Computed values

RPBE on rescaled r2SCAN geometries run on NbP (No. 109), freestanding NW (wire axis ∥ [100], D = 1.21 nm), wire stoichiometry Nb₁₂P₁₂, 24 atoms in the 1D unit cell (remark: functionals differ widely on its moments; another spin state competes) finished: N(EF) = 0.519 states/(eV atom)
LDA on PBEsol geometries run on amorphous Ta60Al15C25, melt-quenched (remark: a learned potential made the glass) finished: DOS at the Fermi level = 0.50 states/(eV atom)
r²SCAN run on ScAl (No. 221), freestanding 3.02 nm (111) film, 31-atomic-layer slab with two Al-terminated surfaces finished: N(EF) = 0.396 states/(eV atom)
r2SCAN on PBEsol geometries run on Zr₃Al (No. 221), atomic site-swapping disorder, S_LRO = 0.00, versus 1 for the ordered crystal and 0 for random site occupancy (remark: a cell changed shape, which a film might not allow) finished: N(EF) = 0.99 states/(eV atom), total energy per atom referenced to the perfect lattice = 0.149 eV per atom
PBEsol run on NiAl (No. 221), tin atoms randomly occupying aluminum lattice sites, Al-site fraction 12%, overall site fraction 6.1/100 finished: N(EF) = 0.38 states/(eV atom)
r²SCAN run on Re (No. 194), freestanding 1.12 nm (0001) film, 5-atomic-layer-thick film finished: N(EF) = 0.762 states/(eV atom)
LDA on PBEsol geometries run on NiSi (Pnma), randomly placed Ga atoms on Si sites, 12.0 per 100 lattice sites, or 24% of the Si sites (remark: a cell changed shape, which a film might not allow) finished: N(EF) = 0.25 states/(eV atom)
PBEsol on rescaled r2SCAN geometries run on Ag (No. 225), freestanding 0.71 nm (111) film, 3 atomic layers thick, top surface covered by an ordered oxygen overlayer at 6.9 atoms nm⁻² finished: electronic density of states D(EF) per atom of the conducting material = 0.539 states/(eV atom)
LDA on PBEsol geometries run on amorphous phase of Ti₃₆Si₂₄O₄₀, from a melt-quench simulation (remark: its elements have begun to separate, so it may depend on the cell's size; a learned potential made the glass) finished: DOS at the Fermi level = 0.47 states/(eV atom)
RPBE on rescaled r2SCAN geometries run on TiSi (No. 62), freestanding NW (wire axis ∥ [001], D = 0.48 nm), wire stoichiometry Ti₃Si₃, 6 atoms in the 1D unit cell (remark: partly reconstructed from the ideal cut; functionals differ widely on its moments; another spin state competes) finished: N(EF) = 0.463 states/(eV atom)
r2SCAN on PBEsol geometries run on TiSi₂ (No. 70), tungsten atoms randomly occupying titanium lattice sites, Ti-site fraction 36%, overall site fraction 11.9/100 finished: N(EF) = 0.32 states/(eV atom)
PBEsol + non-self-consistent spin-orbit coupling on rescaled r2SCAN geometries run on Ta₂N (No. 164), freestanding NW (wire axis ∥ [0001], D = 1.02 nm), wire stoichiometry Ta₂₀N₁₀, 30 atoms in the 1D unit cell (remark: functionals differ widely on its moments; run without spin, though it may be magnetic) finished: N(EF) = 0.965 states/(eV atom)
LDA on PBEsol geometries run on amorphous phase of Ta₆₀Si₁₅C₂₅, from a melt-quench simulation (remark: some light atoms bonded to each other; a learned potential made the glass) finished: DOS at the Fermi level = 0.45 states/(eV atom)
LDA on PBEsol geometries run on amorphous phase of Mo₄₅N₃₀O₂₅, from a melt-quench simulation (remark: a learned potential made the glass) finished: DOS at the Fermi level = 0.42 states/(eV atom)
r²SCAN run on Nb₃Al (No. 223), freestanding 1.24 nm (100) film, 9 atomic layers thick, with two Al/Nb-terminated surfaces (remark: magnetic here, unlike the bulk, perhaps spuriously; functionals differ widely on its moments) finished: N(EF) = 1.04 states/(eV atom)
r²SCAN run on Al3Ir (P63/mmc), free-standing 1.07 nm thick (11-20) film, 5 atomic layers finished: N(EF) = 0.209 states/(eV atom)